We ran DFT-r2SCAN on rhombohedral Tl₂BaSe₂O₈ (R3̄m) (applied [0001]–[112̄0] shear of +1.8%) and found that its energy relative to the unstrained structure is 0.246 meV per atom and its tangential stress is 0.257 GPa.
When CaAg2 (Imma) (+1% biaxial strain in the (001) plane) is calculated with DFT-r2SCAN, the energy relative to the unstrained structure is 0.847 meV per atom and the average in-plane stress (σxx + σyy)/2 (tensile > 0) is 0.597 GPa.
We ran PET-MAD-S 1.6 (machine-learned potential) on orthorhombic Al₂CoCu₂Nb (Pmma) (+2% strain applied along the [010] axis) and found that its energy relative to the unstrained structure is 1.907 meV per atom and its σ_uniaxial (tensile > 0) is 2.106 GPa.
We ran PET-OMat-S (machine-learned potential) on cubic In₂Sc₆N (Fm3̄m) ((111) biaxial strain, ε = -1.5%) and found that its energy relative to the unstrained structure is 5.206 meV per atom and its average in-plane stress (σxx + σyy)/2 (tensile > 0) is -2.802 GPa.